First-principles data

(tert-butylimido)tris(dimethylamido)tantalum adsorbed on a full inhibitor layer of aniline (bound by aniline → C6H6N* + ½ H2; 2.6 per nm²), less one molecule per cell, on bare Mo(110) (1.54 nm² cell) was studied in r2SCAN+rVV10 (remark: its electronic state is in doubt), where its shortest distance from the molecule's H to the surface's Mo equals 2.82 Å, its precursor Ta height relative to the top of the undisturbed layer (highest heavy atom) equals 3.4 Å and its net Bader charge on the adsorbed molecule equals -0.05 e.
H2 adsorbed on amorphous TiO2 with 4.1 OH per nm², carrying the product of O-H* + Mo(MeCp)(CO)2(NO) → O-Mo(CO)2(NO)* + MeCpH (lateral cell area: 1.46 nm²) was studied in r2SCAN+rVV10 (remark: one patch of a glass that a learned potential made), where its shortest distance from the molecule's H to the surface's Mo equals 2.13 Å, its maximum H-H bond elongation in the molecule upon adsorption equals 3 % and its net Bader charge on the adsorbed molecule equals 0.02 e.
H2 adsorbed on wurtzite CoO(0001) with 5.7 bridging OH per nm² (a model of cobalt's native oxide), carrying the product of O-H* + Mo(NtBu)2(NMe2)2 → O-Mo(NtBu)2(NMe2)* + HNMe2 (lateral cell area: 1.40 nm²) was studied in r2SCAN+rVV10 (remark: the reference surface relaxed to a lower form), where its shortest distance from the molecule's H to the surface's Mo equals 3.40 Å and its net Bader charge on the adsorbed molecule equals -0.01 e.